LaCoNiP2, (100) film, about 8 Å thick / DFT (r2SCAN) / D(E) averaged from about 0.2 eV below to about 0.2 eV above EF: 0.495 states/eV per atom / spin polarization near the Fermi level: 9.47 % / maximum local spin moment: 0.998 Bohr magnetons